| Formula | Symmetry | Functional | Reflectance at a wavelength of 450 nm [%] | Reflectance at a wavelength of 550 nm [%] | Reflectance at a wavelength of 633 nm [%] | Reflectance at a wavelength of 650 nm [%] |
|---|---|---|---|---|---|---|
| Sc2BiS | R-3m | r2SCAN | 45 | 46 | 46 | 46 |